First-principles data

Th3PaC4 (space group C2/m), (31-1) surface
functional: r2SCAN+rVV10
vacuum work function: 2.41 eV

Na2Nb4O5Cl2 (space group I4/mmm, no. 139), (001) surface plane, sites: 1
functional: RPA, on RPBE's structures
CO adsorption energy (RPA): -0.17 eV

potassium gold indium sulfide KAuIn2S4 (space group P-3m1, no. 164)
functional: r2SCAN+rVV10
bulk elastic modulus: 58 GPa

ZnTiO3 (space group Imma)
functional: PBE0
cell volume per atom: 11.1 Å^3/atom

Al2GeO4 (space group Ama2, no. 40)
functional: r2SCAN
net magnetic moment μ: 0.00 Bohr magnetons per atom

CaAg7BeAl7Te16 (space group P2, no. 3)
functional: HSEsol
cell volume per atom: 30.0 Å^3/atom

Ba16TiOsW6O40 (space group P1)
functional: r2SCAN
ΔH_f: -2.86 eV atom⁻¹

praseodymium neodymium germanide Pr3Nd2Ge3 (space group P63/mcm, no. 193), (0001) surface plane
functional: r2SCAN
surface energy γ: 0.91 J/m²

Co2TiGa (space group Fm-3m)
functional: r2SCAN
D_calc: 7.95 g/cc
decomposition energy ΔE_d (compound minus competing phases): -78 meV/atom
E_coh per atom: 4.74 eV atom⁻¹
DOS at E_F: 0.26 per eV per atom

Ba2CaB2N4 (space group R-3m, no. 166), start: r²SCAN
functional: GW (G0W0 from r2SCAN)
calculated bandgap: 3.88 eV

SiO2 (space group C2/m, no. 12)
functional: r2SCAN+rVV10
D_calc: 2.15 g/cc
decomposition energy ΔE_d (compound minus competing phases): 29 meV/atom
E_coh per atom: 6.53 eV atom⁻¹
observed: SiO2 (hexagonal): density 2650 kg/m³ (298 K); SiO2 (α-tridymite): cohesive energy 6.3675 eV per atom (0 K)

ordered Mg0.5Cd0.5Te (space group I-42d, no. 122)
functional: r2SCAN+rVV10
calculated smallest valence-to-conduction band separation at the same k-point: 2.12 eV

Ba2ScInSnO3 (space group P4/nmm), (102) surface
functional: r2SCAN
vacuum work function: 2.23 eV

BiHgO2I (space group P4mm, no. 99)
functional: r2SCAN+D4
calculated smallest valence-to-conduction band separation at the same k-point: 2.31 eV

tungsten oxide WO3 (space group Amm2, no. 38)
functional: LDA
D_calc: 7.08 g/cc
decomposition energy ΔE_d (compound minus competing phases): 10 meV/atom
observed: WO3 (monoclinic, P21/c): density 7.2 g/cm³

Zr8Sn (space group I4/mmm)
functional: r2SCAN
ΔH_f: -0.15 eV atom⁻¹